| formula | symmetry | system | functional | remark | result |
|---|---|---|---|---|---|
| K2NiF4-type Ba2ZrO4 | - | Ba on the O site | the study of a defect in DD-RSH-CAM (with r2SCAN's lattice and size correction) | - | donor level below the CBM (DD-RSH-CAM) 0.43 eV; DD-RSH-CAM acceptor transition level of the defect relative to the valence band maximum 5.69 eV; depth of the deepest CTL from the closest band edge (DD-RSH-CAM functional) 2.26 eV |
| Ba2AsS3I | Pnma | native As interstitial | the study of a defect in DD-RSH-CAM (with r2SCAN+rVV10's lattice and size correction) | - | donor level below the CBM (DD-RSH-CAM) 2.07 eV; DD-RSH-CAM acceptor transition level of the defect relative to the valence band maximum 2.06 eV; depth of the deepest CTL from the closest band edge (DD-RSH-CAM functional) 2.06 eV |
| calcium-ferrite-type CaGa2O4 | Pnma | Ag incorporated on the Ca sublattice | the study of a defect in DD-RSH-CAM (with r2SCAN's lattice and size correction) | - | donor level below the CBM (DD-RSH-CAM) 4.45 eV; DD-RSH-CAM acceptor transition level of the defect relative to the valence band maximum 2.26 eV; depth of the deepest CTL from the closest band edge (DD-RSH-CAM functional) 2.26 eV |
| GeAsSe | Pnna | interstitial Cl | the study of a defect in DD-RSH-CAM (with r2SCAN+rVV10's lattice and size correction) | - | donor level below the CBM (DD-RSH-CAM) 0.97 eV; DD-RSH-CAM acceptor transition level of the defect relative to the valence band maximum 1.59 eV; depth of the deepest CTL from the closest band edge (DD-RSH-CAM functional) 0.97 eV |
| β-arsenic tritelluride | - | Se incorporated on the As sublattice | the study of a defect in DD-RSH-CAM (with r2SCAN+rVV10's lattice and size correction) | - | donor level below the CBM (DD-RSH-CAM) 0.18 eV; DD-RSH-CAM acceptor transition level of the defect relative to the valence band maximum 0.19 eV; depth of the deepest CTL from the closest band edge (DD-RSH-CAM functional) 0.18 eV |
| Hg2Cd2ZnSe5 | I-4m2 | Zn vacancy | the study of a defect in DD-RSH-CAM (with r2SCAN+rVV10's lattice and size correction) | - | donor level below the CBM (DD-RSH-CAM) 0.62 eV; DD-RSH-CAM acceptor transition level of the defect relative to the valence band maximum 0.49 eV; depth of the deepest CTL from the closest band edge (DD-RSH-CAM functional) 0.49 eV |
| Y3InO6 | R-3 | O on In's site | the study of a defect in DD-RSH-CAM (with r2SCAN's lattice and size correction) | - | donor level below the CBM (DD-RSH-CAM) 4.58 eV; DD-RSH-CAM acceptor transition level of the defect relative to the valence band maximum 2.48 eV; depth of the deepest CTL from the closest band edge (DD-RSH-CAM functional) 3.15 eV |
| Ga2GeI8 | C2/m | Cl interstitial defect | the study of a defect in DD-RSH-CAM (with r2SCAN+rVV10's lattice and size correction) | - | donor level below the CBM (DD-RSH-CAM) 1.86 eV; DD-RSH-CAM acceptor transition level of the defect relative to the valence band maximum 1.39 eV; depth of the deepest CTL from the closest band edge (DD-RSH-CAM functional) 1.39 eV |
| ordered Mg0.25Hg0.75Te | P-43m | missing Mg atom | the study of a defect in DD-RSH-CAM (in r2SCAN+rVV10's lattice) | - | donor level below the CBM (DD-RSH-CAM) 0.70 eV; DD-RSH-CAM acceptor transition level of the defect relative to the valence band maximum 0.45 eV; depth of the deepest CTL from the closest band edge (DD-RSH-CAM functional) 0.45 eV |
| Li5TaO5 | C2/m | Zr on Ta's site | the study of a defect in DD-RSH-CAM (with r2SCAN's lattice and size correction) | - | donor level below the CBM (DD-RSH-CAM) 5.30 eV; DD-RSH-CAM acceptor transition level of the defect relative to the valence band maximum 2.32 eV; depth of the deepest CTL from the closest band edge (DD-RSH-CAM functional) 2.32 eV |
| AgZnGaTe3 | Cm | Cd incorporated on the Ag sublattice | a hydrogen-like model (on r2SCAN+rVV10's band mass) | a hydrogen-like estimate | donor level below the CBM (DD-RSH-CAM) 0.01 eV; depth of the deepest CTL from the closest band edge (DD-RSH-CAM functional) 0.01 eV |
| CdGa4As4Se | R3m | Te interstitial defect | the study of a defect in DD-RSH-CAM (with r2SCAN's lattice and size correction) | - | donor level below the CBM (DD-RSH-CAM) 0.88 eV; depth of the deepest CTL from the closest band edge (DD-RSH-CAM functional) 0.40 eV |
| orthorhombic perovskite cesium strontium chloride | - | native Cl interstitial | the study of a defect in DD-RSH-CAM (with r2SCAN+rVV10's lattice and size correction) | - | donor level below the CBM (DD-RSH-CAM) 5.92 eV; DD-RSH-CAM acceptor transition level of the defect relative to the valence band maximum 3.19 eV; depth of the deepest CTL from the closest band edge (DD-RSH-CAM functional) 3.19 eV |
| 3C-silicon carbide | F-43m | S interstitial defect | the study of a defect in DD-RSH-CAM (with r2SCAN's lattice and size correction) | - | donor level below the CBM (DD-RSH-CAM) 1.45 eV; depth of the deepest CTL from the closest band edge (DD-RSH-CAM functional) 1.01 eV |
| cubic boron nitride | - | Fe incorporated on the B sublattice | the study of a defect in DD-RSH-CAM (on r2SCAN's structures) | - | donor level below the CBM (DD-RSH-CAM) 6.49 eV; DD-RSH-CAM acceptor transition level of the defect relative to the valence band maximum 4.16 eV; depth of the deepest CTL from the closest band edge (DD-RSH-CAM functional) 2.40 eV |
| ordered Mg0.75Cd0.25Te | P-4m2 | In incorporated on the Mg sublattice | the study of a defect in DD-RSH-CAM (with r2SCAN+rVV10's lattice and size correction) | - | donor level below the CBM (DD-RSH-CAM) 0.80 eV; DD-RSH-CAM acceptor transition level of the defect relative to the valence band maximum 2.57 eV; depth of the deepest CTL from the closest band edge (DD-RSH-CAM functional) 0.80 eV |
| BiBr2F | Immm | O interstitial defect | the study of a defect in DD-RSH-CAM (with r2SCAN+rVV10's lattice and size correction) | - | donor level below the CBM (DD-RSH-CAM) 3.58 eV; DD-RSH-CAM acceptor transition level of the defect relative to the valence band maximum 2.14 eV; depth of the deepest CTL from the closest band edge (DD-RSH-CAM functional) 2.14 eV |
| SnO (tin monoxide) | Pmn2_1 | F interstitial defect | the study of a defect in DD-RSH-CAM (with r2SCAN+rVV10's lattice and size correction) | - | donor level below the CBM (DD-RSH-CAM) 1.49 eV; DD-RSH-CAM acceptor transition level of the defect relative to the valence band maximum 0.96 eV; depth of the deepest CTL from the closest band edge (DD-RSH-CAM functional) 0.96 eV |